compound	symmetry	theory	remark	energy of mixing from CdAs2 and ZnAs2 in the I4122 structure [meV/atom]
ZnCdAs4	F222	PBE0	doubtful: it includes the strain energy of another functional's geometry	-2.262